Simulation summary

Within vdW-DF-cx, Mo₃TaC₂N₂ (space group P6̄m2) (remark: doubtful: it includes the strain energy of another functional's geometry) is found to have a formation enthalpy of -0.59 eV atom⁻¹.
Within DFT-LDA, Al₈GaIn₃As₁₂ (space group Cm) (remark: doubtful: it includes the strain energy of another functional's geometry) is found to have a formation enthalpy of -0.38 eV atom⁻¹.
Within optB86b-vdW, W₆V₂CN₇ (space group P3m1) (remark: doubtful: it includes the strain energy of another functional's geometry) is found to have a formation enthalpy of -0.61 eV atom⁻¹.
Mn₄TiTe₄ (space group I4/m) was studied in MACE-MPA-0 (machine-learned potential), where its formation enthalpy equals -0.27 eV atom⁻¹.
ordered PtSe₀.₂₅S₁.₇₅ (space group Pm) was studied in r²SCAN+D3(BJ), where its formation enthalpy equals -0.49 eV atom⁻¹.
MgScAu2Si2 (space group P-6m2) was studied in DFT (PBEsol), where its formation enthalpy equals -0.65 eV atom⁻¹.
Ta₂TiSi₂ (space group P4/mbm) was studied in optB88-vdW (remark: doubtful: it includes the strain energy of another functional's geometry), where its formation enthalpy equals -0.56 eV atom⁻¹.
Within r²SCAN+D3(BJ), La₂NTe (space group P4/nmm) (remark: doubtful: it includes the strain energy of another functional's geometry) is found to have a formation enthalpy of -1.79 eV atom⁻¹.
Sn₂Ni₈Sb (space group Immm) was studied in DFT (PBEsol), where its formation enthalpy equals -0.17 eV atom⁻¹.
BiCo₃La₃ (space group P6₃/m) was studied in DFT (PBEsol), where its formation enthalpy equals -0.29 eV atom⁻¹.
Within PET-OMat-S (machine-learned potential), Sc₅GeTe₄ (space group I4/m) is found to have a formation enthalpy of -1.10 eV atom⁻¹.
Within PET-OMat-S (machine-learned potential), Nb2SC MAX phase (space group P63/mmc) is found to have a formation enthalpy of -0.82 eV atom⁻¹.
Within r2SCAN meta-GGA, ordered RbLiZnTe₁.₅S₀.₅ (space group C2) is found to have a formation enthalpy of -1.09 eV atom⁻¹.
RuW₂Ta₃ (space group P4/mmm) was studied in vdW-DF2 (remark: doubtful: it includes the strain energy of another functional's geometry), where its formation enthalpy equals -0.16 eV atom⁻¹.
Within r2SCAN meta-GGA, Al₂RuCo₃Nb₄ (space group C2) is found to have a formation enthalpy of -0.20 eV atom⁻¹.
MoZnN₂ (space group P6₃mc) was studied in r²SCAN+SOC, where its formation enthalpy equals -0.43 eV atom⁻¹.
Within MACE-MPA-0 (machine-learned potential), ordered Fe₂CoSi₀.₂₅Ge₀.₇₅ (space group P4̄3m) is found to have a formation enthalpy of -0.18 eV atom⁻¹.
GaCd₂NO₂ (space group Cmc2₁) was studied in SevenNet-l3i5 (machine-learned potential), where its formation enthalpy equals -0.85 eV atom⁻¹.
Within SevenNet-0 (machine-learned potential), LiGdO2 (space group Pnma) is found to have a formation enthalpy of -2.90 eV atom⁻¹.
Sn₃Ni (space group P6₃/m) was studied in r²SCAN+rVV10 (remark: doubtful: it includes the strain energy of another functional's geometry), where its formation enthalpy equals 0.01 eV atom⁻¹.
AgPtRh (space group P4/nmm) was studied in AM05 (remark: doubtful: it includes the strain energy of another functional's geometry), where its formation enthalpy equals 0.01 eV atom⁻¹.
Within r²SCAN+D4, a two-dimensional (2D) nanosheet of BiSbSe₂Te (space group R3m) (1 layer) (remark: doubtful: it includes the strain energy of another functional's geometry) is found to have a formation enthalpy of -0.22 eV atom⁻¹.
InSb-IV (space group Cmcm) was studied in DFT (PBEsol), where its formation enthalpy equals -0.02 eV atom⁻¹. In the lab, InSb (F-43m) shows a formation enthalpy of -30.5 kJ/mol (298.15 K).
ordered In₀.₇₅Ga₀.₂₅Se (space group Pm3̄m) was studied in GAM, where its formation enthalpy equals -0.22 eV atom⁻¹.